Calculated properties

HSE06 on r2SCAN geometries run on amorphous ternary oxide containing indium and gallium in a mole ratio of 1 to 5, Ga atom (bonded to 5 O at 1.91 to 1.98 Å), defect-free, quenched sample 5 (remark: such values missed their lab check; a learned potential made the glass) finished: C_Q(⁷¹Ga) = 16.9 MHz
r2SCAN meta-GGA run on amorphous phase of In-Ga-Zn-O with 3:2:1 cation stoichiometry, Ga atom (bonded to 4 O at 1.81 to 1.87 Å) (the higher in coupling of 2 such), defect-free, quenched sample 5 (remark: such values missed their lab check; a learned potential made the glass) finished: C_Q(⁷¹Ga) = 13.4 MHz, quadrupolar asymmetry = 0.76
HSE06 on r2SCAN geometries run on amorphous ternary oxide containing gallium and zinc in a mole ratio of 1 to 1, Ga atom (bonded to 5 O; to 4 O without the defect; 2.39 Å from the defect) at an O vacancy (charge +2; the missing O was bonded to 1 Ga and 2 Zn; nearest metals Zn at 1.9 Å, Ga at 2.4 Å, Zn at 2.4 Å, Ga at 2.7 Å and Zn at 2.8 Å) (remark: such values missed their lab check; a learned potential made the glass) finished: C_Q(⁷¹Ga) = -25.2 MHz
r2SCAN meta-GGA run on amorphous ternary oxide containing indium and gallium in a mole ratio of 1 to 1, Ga atom (bonded to 4 O; 3.12 Å from the defect) at interstitial H (charge +1; as a hydroxyl; nearest metals Ga at 2.5 Å, In at 2.6 Å, In at 2.9 Å, Ga at 3.1 Å and Ga at 3.2 Å) (remark: such values missed their lab check; a learned potential made the glass) finished: C_Q(⁷¹Ga) = 12.7 MHz, quadrupolar asymmetry = 0.22
LAK on r2SCAN geometries run on a-Ga2O3, Ga atom (bonded to 6 O; 2.54 Å from the defect) at interstitial H (charge +1; as a hydroxyl; nearest metals Ga at 2.5 Å, Ga at 2.5 Å, Ga at 2.6 Å, Ga at 2.8 Å and Ga at 2.8 Å) (remark: such values missed their lab check; a learned potential made the glass) finished: C_Q(⁷¹Ga) = -10.3 MHz
LAK on r2SCAN geometries run on amorphous phase of In-Ga-Zn-O with 2:1:2 cation stoichiometry, Ga atom (bonded to 4 O; 3.26 Å from the defect) at an O vacancy holding one H (charge -1; as H on metal; the missing O was bonded to 3 In and 1 Zn; nearest metals In at 1.8 Å, In at 2.2 Å, Zn at 2.2 Å, In at 2.3 Å and Zn at 3.7 Å) (remark: such values missed their lab check; a learned potential made the glass; it may ionize in a larger cell; metals trap two of the electrons, and in HSE06 such forms are almost never as stable as charge +1) finished: C_Q(⁷¹Ga) = 12.9 MHz
HSE06 on r2SCAN geometries run on amorphous phase of In-Ga-Zn-O with 2:1:3 cation stoichiometry, Ga atom (bonded to 4 O; to 5 O without the defect; 2.48 Å from the defect) at an O vacancy (charge +2; the missing O was bonded to 2 Ga and 1 Zn; nearest metals Ga at 1.4 Å, Zn at 2.2 Å, Ga at 2.5 Å, Zn at 2.7 Å and Zn at 2.8 Å) (remark: such values missed their lab check; a learned potential made the glass; includes a lasting rearrangement of the glass) finished: C_Q(⁷¹Ga) = 19.1 MHz
LAK on r2SCAN geometries run on amorphous Ga-Zn oxide (Ga:Zn = 2:1), Ga atom (bonded to 4 O; 3.30 Å from the defect) at interstitial H (charge +1; as a hydroxyl; nearest metals Zn at 2.3 Å, Ga at 2.4 Å, Zn at 2.8 Å, Ga at 3.0 Å and Ga at 3.1 Å) (remark: such values missed their lab check; a learned potential made the glass; the sign means little, as η is near 1) finished: C_Q(⁷¹Ga) = 9.7 MHz
HSE06 on r2SCAN geometries run on amorphous ternary oxide containing indium and gallium in a mole ratio of 1 to 2, Ga atom (bonded to 5 O; 3.92 Å from the defect) at an O vacancy holding two H (charge 0; as two H on metals; the missing O was bonded to 2 In and 1 Ga; nearest metals Ga at 1.9 Å, Ga at 2.7 Å, In at 2.9 Å, Ga at 3.2 Å and In at 3.3 Å) (remark: such values missed their lab check; a learned potential made the glass) finished: C_Q(⁷¹Ga) = 16.1 MHz
r2SCAN meta-GGA run on amorphous In-Ga-Zn oxide (In:Ga:Zn = 1:4:1), Ga atom (bonded to 5 O at 1.84 to 2.12 Å), defect-free, quenched sample 8 (remark: such values missed their lab check; a learned potential made the glass) finished: C_Q(⁷¹Ga) = 9.1 MHz, quadrupolar asymmetry = 0.81
r2SCAN meta-GGA run on amorphous ternary oxide containing gallium and zinc in a mole ratio of 1 to 2, Ga atom (bonded to 4 O at 1.80 to 1.91 Å), defect-free, quenched sample 7 (remark: such values missed their lab check; a learned potential made the glass) finished: C_Q(⁷¹Ga) = 17.8 MHz, quadrupolar asymmetry = 0.23
r2SCAN meta-GGA run on amorphous phase of In-Ga-Zn-O with 1:2:1 cation stoichiometry, Ga atom (bonded to 4 O at 1.78 to 1.87 Å), defect-free, quenched sample 6 (remark: such values missed their lab check; a learned potential made the glass) finished: C_Q(⁷¹Ga) = 31.8 MHz, quadrupolar asymmetry = 0.69
r2SCAN meta-GGA run on amorphous ternary oxide containing gallium and zinc in a mole ratio of 5 to 1, Ga atom (bonded to 5 O; 3.95 Å from the defect) at interstitial H (charge +1; as a hydroxyl; nearest metals Ga at 2.4 Å, Ga at 2.4 Å, Ga at 2.6 Å, Zn at 2.7 Å and Zn at 3.1 Å) (remark: such values missed their lab check; a learned potential made the glass) finished: C_Q(⁷¹Ga) = 17.3 MHz, quadrupolar asymmetry = 0.23
LAK on r2SCAN geometries run on amorphous ternary oxide containing indium and gallium in a mole ratio of 2 to 1, Ga atom (neighbours O at 1.83, 1.85 and 1.90 Å; H at 1.57 Å; nearest metal Ga at 3.04 Å; 1.57 Å from the defect) at an O vacancy holding one H (charge -1; as H on metal; the missing O was bonded to 2 In and 2 Ga; nearest metals In at 1.9 Å, Ga at 1.9 Å, Ga at 2.1 Å, In at 2.6 Å and Ga at 3.5 Å) (remark: such values missed their lab check; a learned potential made the glass; metals trap two of the electrons, and in HSE06 such forms are almost never as stable as charge +1; the sign means little, as η is near 1) finished: C_Q(⁷¹Ga) = 11.1 MHz, quadrupolar asymmetry = 0.98
LAK on r2SCAN geometries run on amorphous phase of In-Ga-Zn-O with 1:3:2 cation stoichiometry, Ga atom (bonded to 4 O; 2.53 Å from the defect) at interstitial H (charge +1; as a hydroxyl; nearest metals Ga at 2.4 Å, Ga at 2.5 Å, Ga at 2.5 Å, Zn at 2.6 Å and In at 3.1 Å) (remark: such values missed their lab check; a learned potential made the glass; the sign means little, as η is near 1) finished: C_Q(⁷¹Ga) = -20.5 MHz
LAK on r2SCAN geometries run on amorphous ternary oxide containing indium and gallium in a mole ratio of 3 to 1, Ga atom (neighbours O at 1.90, 1.98, 1.99, 2.03, 2.05 and 2.11 Å; nearest metal In at 3.04 Å; 2.22 Å from the defect) at interstitial H (charge +1; as a hydroxyl; nearest metals Ga at 2.2 Å, In at 2.6 Å, In at 3.0 Å, Ga at 3.1 Å and In at 3.2 Å) (remark: such values missed their lab check; a learned potential made the glass) finished: C_Q(⁷¹Ga) = -16.0 MHz, quadrupolar asymmetry = 0.79